First-principles data

formula	case	theory	result
ZnO (wurtzite), Li content 25% and Sc content 25% of cation sites	0 GPa, Zn24Li12Sc12O48 quasirandom supercell, single configuration	r2SCAN+rVV10	average Born effective charge of Zn perpendicular to the c axis 2.02 e; mean Z*33 of Zn (3 ∥ c) 2.18 e; average Born effective charge of Li perpendicular to the c axis 1.03 e; mean Z*33 of Li (3 ∥ c) 1.07 e; average Born effective charge of Sc perpendicular to the c axis 3.19 e; mean Z*33 of Sc (3 ∥ c) 3.60 e
monoclinic (P21/c) ZrO2 with Zn on 9.38% of the cation sites and compensating vacancies on 4.69% of the O sites	stress-free, one quasi-random Zr29Zn3O61 cell	r2SCAN+rVV10	Born effective charge Z* of Zn (average) 2.47 e; Born effective charge Z* of Zr (average) 5.21 e; Born effective charge Z* of O (average) -2.60 e
wurtzite Zn0.67Mg0.33O with substitutional Li on 8.33% of cations, charge-compensated by O vacancies on 4.17% of the O sublattice	0 GPa, Zn28Mg16Li4O46 quasirandom supercell, single configuration	r2SCAN+rVV10	average Born effective charge of Zn perpendicular to the c axis 1.96 e; mean Z*33 of Zn (3 ∥ c) 2.03 e; average Born effective charge of Mg perpendicular to the c axis 1.87 e; mean Z*33 of Mg (3 ∥ c) 1.91 e; average Born effective charge of Li perpendicular to the c axis 0.99 e; mean Z*33 of Li (3 ∥ c) 1.03 e
wurtzite ZnO with Li on 4.17% of the cation sites and Sc on 4.17% of the cation sites	stress-free, one quasi-random Zn44Li2Sc2O48 cell	r2SCAN+rVV10	average Born effective charge of Zn perpendicular to the c axis 2.07 e; mean Z*33 of Zn (3 ∥ c) 2.12 e; average Born effective charge of Li perpendicular to the c axis 1.04 e; mean Z*33 of Li (3 ∥ c) 1.08 e; average Born effective charge of Sc perpendicular to the c axis 3.16 e; mean Z*33 of Sc (3 ∥ c) 3.36 e
zinc-doped tetragonal ZrO2 (space group P42/nmc) with Zn on 3.12% of its cation sites and compensating vacancies on 1.56% of its O sites	epitaxially strained to the (111) plane of the polar phase at 0% biaxial strain, in its own lowest-energy orientation, single Zr31ZnO63 SQS	r2SCAN+rVV10	Born effective charge Z* of Zn (average) 2.35 e; Born effective charge Z* of Zr (average) 5.41 e; Born effective charge Z* of O (average) -2.70 e
wurtzite ZnO	(0001) film at 0% biaxial strain	r2SCAN+rVV10	average Born effective charge of Zn perpendicular to the c axis 2.09 e; mean Z*33 of Zn (3 ∥ c) 2.14 e; average Born effective charge of O perpendicular to the c axis -2.09 e; mean Z*33 of O (3 ∥ c) -2.14 e
lanthanum-doped wurtzite ZnO (4.17% of the cation sites) with 2.08% compensating cation vacancies	0 GPa, Zn45La2O48 quasirandom supercell, single configuration	r2SCAN+rVV10	average Born effective charge of Zn perpendicular to the c axis 2.07 e; mean Z*33 of Zn (3 ∥ c) 2.13 e; average Born effective charge of La perpendicular to the c axis 3.90 e; mean Z*33 of La (3 ∥ c) 4.38 e; average Born effective charge of O perpendicular to the c axis -2.11 e; mean Z*33 of O (3 ∥ c) -2.18 e
ZnO (wurtzite), Li content 4.17% and B content 4.17% of cation sites	0 GPa, Zn44Li2B2O48 quasirandom supercell, single configuration	r2SCAN+rVV10	average Born effective charge of Zn perpendicular to the c axis 2.07 e; mean Z*33 of Zn (3 ∥ c) 2.12 e; average Born effective charge of Li perpendicular to the c axis 1.03 e; mean Z*33 of Li (3 ∥ c) 1.10 e; average Born effective charge of B perpendicular to the c axis 2.66 e; mean Z*33 of B (3 ∥ c) 2.58 e